Simulation summary

Crystal; Symmetry; System; Theory; Vacuum work function [eV]
Ta-Pt compound TaPt₃; No. 59; (001) surface; DFT-r2SCAN; 5.24
Cu-Zn-Al compound Cu₃Zn₂Al; No. 65; (131) surface; DFT-r2SCAN; 4.78
Hf6RePb2; P-62m; (10-10) surface; r2SCAN+rVV10; 4.18
Pd4Au3; Immm; (017) surface; DFT-r2SCAN; 5.30
Ge₅Te₆ (0001) surface; No. 166; -; DFT-r2SCAN; 4.93
Mg-Ni-Al compound Mg₃Ni₄Al₂; No. 164; (0001) surface; DFT-r2SCAN; 3.29
erbium iridium germanide ErIrGe; No. 62; (210) surface; DFT-r2SCAN; 3.74
Mg-Zn-Ga compound Mg₃Zn₂Ga₃; No. 63; (130) surface; DFT-r2SCAN; 4.13